Simulation summary

DFT (r2SCAN) gives Ta4WCrZr2C8 in P-1 a total magnetic moment per atom of 0.14 μ_B/atom.